Calculated properties

monoclinic TaMo5 (#10), uniaxially strained by -2% along [100] / HSE06 / computed band gap: 0.00 eV
orthorhombic Ca2NiPtGa (#44), at 6 gigapascals / r2SCAN / lattice constant a: 4.069 Å / lattice constant b: 8.611 Å / lattice constant c: 5.361 Å / density: 7.137 g/cm³ / mean distance to the nearest neighbour: 2.627 Å / shortest distance from Ca to its first shell of neighbours: 2.913 Å
trigonal AgSnGaF6 (#149), at 5 gigapascals / DD-r2SCANH / computed band gap: 5.33 eV
orthorhombic Mo2RuCu (#65) / GAM / formation energy: 0.23 eV per atom
MnTiNbAu (Cmm2) / r2SCAN / density of states within about 0.4 eV of the Fermi level: 0.693 states/eV per atom / spin polarisation near the Fermi level: -26.41 % / largest spin moment on one atom: 3.640 μB
rhombohedral Ca2PdZn3 (#166) / r2SCAN-L / density of states within about 0.2 eV of the Fermi level: 0.579 states/eV per atom
monoclinic ordered LuAgSe1.5S0.5 (#8), at 2 gigapascals / r2SCAN / lowest optical phonon at the zone centre (negative if imaginary): 38.40 cm⁻¹ / mean electronic relative permittivity: 7.100 / long-wavelength refractive index (mean over directions): 2.665
ZrPt2S2Te4 (P3m1), at 1.5 GPa / optPBE-vdW / density of states within about 0.2 eV of the Fermi level: 0.460 states/eV per atom